formula	symmetry	case	method	remark	result
the gas-phase ion-pair formation e⁻ + Mo(OH)4 → Mo(OH)3⁺ + OH⁻ + e⁻	-	-	r2SCAN-D4//ωB97X-D3(BJ)	not checked against measurements; a ground state's spin is unsure	0 K thermochemical limit for the reaction 9.43 eV
monolayer H-MoTe2 on a polar monolayer of CuInP2S6	-	√3×√3 on 1×1 cells, rotated by 30°, the polar layer strained to fit, the polar layer's dipole towards H-MoTe2, which lies on its side with the Cu	HSE06 on r2SCAN+rVV10 geometries	not checked against measurements	valence band offset (H-MoTe2's edge minus the polar layer's) 1.279 eV; valence band edge of H-MoTe2 relative to the vacuum below the polar layer -5.839 eV; conduction band offset (H-MoTe2's edge minus the polar layer's) -0.091 eV; conduction band edge of H-MoTe2 relative to the vacuum below the polar layer -4.300 eV
a-Al2O3 slab with 7.2 surface OH per nm²	-	reaction O-H* + Hf(MeCp)2Me2 → O-Hf(MeCp)2Me* + CH4 (Hf(MeCp)2Me2 = dimethylbis(methylcyclopentadienyl)hafnium), lateral cell area 2.22 nm², under 10 Pa of gas	transition-state theory on HSE06-D3(BJ)//r2SCAN+rVV10	r2SCAN+rVV10 missed its lab check on sticking probabilities; includes a surface proton's move; one patch of a glass that a learned potential made; the slab has a lower form	activation energy for reaction out of the adsorbed state from the Arrhenius equation at 250 °C 0.31 eV; base-10 logarithm of the unimolecular rate constant from the adsorbed state in s⁻¹ at 250 °C 8.0
TiO2 anatase	-	epitaxial (101) film, -1% in-plane biaxial strain, C2/m symmetry	r2SCAN+rVV10	not checked against measurements	total-energy difference (strained minus stress-free cell) 6.3 meV per formula unit; average biaxial stress (+ tensile, − compressive) -3.0 GPa
reaction CuCl(N2)(g) + e⁻ → CuCl(g) + N2⁺(g) + 2e⁻	-	-	r2SCAN-D4//ωB97X-D3(BJ)	not checked against measurements	0 K thermochemical limit for the reaction 17.01 eV
hydrogen interstitial defect in a-In-Ga-O, In/Ga = 1/1	-	mean of the values at the individual sites	hybrid DFT (HSE06)	a learned potential made the glass; not checked against measurements; some of its traps are shallow in r2SCAN, and may ionise in a larger cell	formation energy difference ΔEf (OH adjacent to two trapped electrons − hydride, q = -1) -0.42 eV
Si3Ti5	P63/mcm, no. 193	interstitial Ru atom	optB86b-vdW on r2SCAN geometries	not checked against measurements	solution energy of Ru relative to bulk Ru 1.02 eV
Cl-terminated Si(100)-(2×1) (one Cl per dimer atom)	-	reacted C2H4 (inserted into a surface Si-Si bond), surface coverage 0.85 nm⁻²	r2SCAN on r2SCAN+rVV10 geometries	other products may be lower	vacuum-level shift upon adsorption (vs. the adsorbate-free surface) -0.33 eV
methylated amorphous SiO2 (a model of SiOCH), with 2.8 Si-CH3 and 1.4 OH per nm²	-	bis(2,4-dimethylpentadienyl)ruthenium adsorbed on a full inhibitor layer of (dimethylamino)trimethylsilane (bound by SiMe3(NMe2) + H* → SiC3H9* + C2H7N; 0.7 per nm²), 1.45 nm² cell	transition-state theory on optB88-vdW//r2SCAN+rVV10	not checked against measurements; one patch of a glass that a learned potential made; the slab may have a lower form; with estimated vibrations	log10[k_des,mol (s⁻¹)] at 150 °C 9.5; log10[k_des,mol (s⁻¹)] at 250 °C 11.3; log10[k_des,mol (s⁻¹)] at 350 °C 12.5
YAG (Al5O12Y3)	-	substitutional Si impurity at the Y site, μi = μi(pure element) for every species	rev-vdW-DF2 with HSE06 band edges	not checked against measurements	ΔHf (EF = E_VBM + Eg/2) 5.78 eV; q minimizing the formation energy E_f(q) at EF = Eg/2 above the VBM 1 e
H loss from cyclo[CH2CH2CH2CH2CH2]* to the surface, giving cyclo[CH2CH2CH2CH2CH]* + H*, on Ir(111)	-	-	RPBE//rev-vdW-DF2	not checked against measurements	ΔrE for separately adsorbed species 0.25 eV
GeSi3	P-4m2	In on Si's site, an ordered alloy, on the 2g site with 2 Si + 2 Ge neighbours at a mean 2.38 Å	DD-RSH-CAM	-	dNN(In–Si) at q = 0 2.52 angstrom; In dopant offset from the lattice site at q = 0 0.05 angstrom; dNN(In–Si) at q = -1 2.53 angstrom; In dopant offset from the lattice site at q = -1 0.02 angstrom
B2 NiAl	Pm-3m	Ru on Al's site	DFT (r2SCAN)	not checked against measurements	triply degenerate eigenvalue of the elastic dipole tensor (> 0 for dilatation of the crystal) 1.7 eV
NH2 adsorbed on N(CH3)2-precovered Mo(110) with 4.5 N(CH3)2 per nm²	-	slab cell with a surface area of 1.12 nm²	r2SCAN+rVV10//rev-vdW-DF2	the same calculation in rev-vdW-DF2 missed its lab check on clean surfaces; the layer rearranges into a higher form than its reference, and a lower one may exist	E_form using NH3 gas and H2 gas as references -0.90 eV; adsorption energy penalty vs. the clean surface (positive = weaker binding) 0.40 eV
single Al adatom on the fcc Al (311) surface	-	bulk-truncated surface, enlarged supercell with 132 sites	DFT-PBEsol	the same calculation in r2SCAN missed its lab check; no saddle was resolved above the path's highest minimum; the saddle point is unconfirmed	migration energy Em for motion along [0-11] 0.27 eV
dissociative electron capture by gaseous AlCl(OSiH3) to form the AlCl⁻ anion and neutral SiH3O	-	-	CCSD(T)//ωB97X-D3(BJ)	not checked against measurements	0 K thermochemical limit for the reaction 3.60 eV